Simulation summary

When PtSSe (P3m1, No. 156) (at 1.5 GPa) is calculated with r2SCAN+D3(BJ), the density of states within about 0.4 eV of the Fermi energy is 0.199 states/eV per atom.